* Ta2NbN3 in P-6, under biaxial strain of -2.4% in the (0001) plane: PBE calculated electronic band gap 0.00 eV
* TiSiC2 in R3m, +2% [0001] uniaxial strain: PBE elastic strain energy 4.601 meV per atom, uniaxial stress (+ tensile, − compressive) 6.282 GPa
* RuPb2TaO6 in Fm-3m, under biaxial strain of -2% in the (111) plane: PBE volume per atom 12.9 Å³ per atom
* ordered InP0.5As0.5 in P-4m2, under biaxial strain of +1.2% in the (001) plane: GFN1-xTB (tight binding) volume per atom 27.5 Å³ per atom
* Sr2ZrCN4 in C2/m: PET-MAD-S 1.6 (machine-learned potential) (remark: without LO-TO splitting) highest phonon wavenumber at q = 0 (without LO–TO splitting) 695 1/cm
* gamma-silicon nitride: MACE-MPA-0 (machine-learned potential) bulk modulus B0 328 GPa [expt.: bulk modulus = 300 GPa (γ (cubic spinel), polycrystal)]
* C11b molybdenum disilicide, under biaxial strain of -1.5% in the (110) plane: MACE-MPA-0 (machine-learned potential) elastic strain energy 11.31 meV per atom, average in-plane normal stress (+ tensile, − compressive) -9.136 GPa
* Ni2GaBi in Pmc2_1, -2.4% [001] uniaxial strain: PBEsol volume per atom 15.8 Å³ per atom
* GdHfF7 in P2_1: PBE+U volume per atom 16.4 Å³ per atom
* LiCuHgI4 in P222: PBEsol formation energy -0.85 eV atom⁻¹
* ordered Zr0.25Ti0.75O2 in C222, under biaxial strain of +1.6% in the (010) plane: PW91 CBM effective mass 0.64 m_e
* α-tin monoxide, under biaxial strain of +1.5% in the (001) plane: PBE+D3(BJ) a-axis lattice constant 3.895 angstrom, c-axis lattice parameter 4.709 angstrom, mass per unit volume 6.263 g/cc, avg. NN distance rNN 2.256 angstrom, shortest center-to-vertex distance in the Sn coordination polyhedron 2.256 angstrom, longest center-to-vertex distance in the Sn coordination polyhedron 2.256 angstrom [expt.: unstrained SnO (tP4, P4/nmm): density = 6.45 g/cm³; unstrained SnO (tetragonal PbO (B10) type, P4/nmm): a = 3.804, c = 4.826 Å]
* Au4InSn in C2: PBEsol volume per atom 19.4 Å³ per atom
* Ni3Cu3Sn2 in R-3m: PBE density of electronic states g(E) within roughly 0.2 eV on either side of the Fermi level 0.459 states/eV per atom
* indium nitride (InN) in F-43m, under biaxial strain of +2% in the (111) plane: GFN1-xTB (tight binding) lowest ω_opt(Γ) (< 0 if imaginary) 411.1 1/cm
* L11 PtCu in R-3m: PBE density of electronic states g(E) within roughly 0.2 eV on either side of the Fermi level 0.437 states/eV per atom, average electron speed at the Fermi level 7.269 10⁵ m/s